Calculated properties

AuTlI₄ (space group P2₁/c), 2D form, 2L by HSEsol → electron affinity 5.62 eV
2H-SiC (space group P6₃mc), (10-10)-oriented surface, 5.4 Å layer with hydrogen surface passivation by HSE06@PBE → electron affinity 1.21 eV
Pb₆S₅Se (space group P2/m), (110)-oriented surface, 7.4 Å slab by PBE → electron affinity 4.11 eV
BiSb₃SeTe₅ (space group Cm), 2D form, 1 layer thick by PBEsol+D3(BJ) → electron affinity 4.17 eV
Ga₅AlN₆ (space group P31m), (10-10)-oriented surface, 4.8 Å slab by HSE06@PBE → electron affinity 3.77 eV
wurtzite InAs (space group P6₃mc), (10-10)-oriented surface, 15.1 Å slab by TPSS → electron affinity 4.43 eV; vs experiment: InAs (phase not stated): electron affinity 4.9 eV (vacuum-cleaved surface)
c-BP, (110)-oriented surface, 8.0 Å slab by PBEsol → electron affinity 5.21 eV
GeTiO₃ (space group R-3), 2D form, 2L by r²SCAN+rVV10 (remark: doubtful: the cells may differ in a second way, such as a distortion that only some of them made, so their differences needn't come from the stated change) → electron affinity 4.18 eV
Sn₄GeS₃Te₂ (space group R3m), (010)-oriented surface, 4.2 Å slab by LDA → electron affinity 3.97 eV
HfSnO₄ (space group Cmmm), (100)-oriented surface, 6.8 Å slab by PBEsol → electron affinity 5.97 eV
YSc₂AlN₄ (space group C2/m), (010)-oriented surface, 8.0 Å slab by PBE → electron affinity 2.42 eV
InGaSeTe (space group P3m1), sheet, 3 layers by HSE06@PBE (remark: doubtful) → electron affinity 4.38 eV
ordered Sn₀.₅Si₀.₅O₂ (space group Cmmm), (010)-oriented surface, 12.9 Å slab by PBEsol → electron affinity 5.82 eV
h-WO₃ (space group P6/mmm), (11-20)-oriented surface, 8.6 Å slab by HSEsol → electron affinity 6.22 eV; vs experiment: WO3 (P21/c): electron affinity 6.4 eV
TaNbO₅ (space group P2₁/m), (010)-oriented surface, 7.7 Å slab by PBE → electron affinity 3.99 eV
CdI2-type PtSe₂, 2D form, 2L by PBE → electron affinity 4.60 eV